First-principles data

crystal & space group & method & computed band gap E$_g$ [eV] \\
\hline
CdCu$_2$Se$_4$Si & I$\bar{4}$2m, no. 121 & HSE06 & 1.54 \\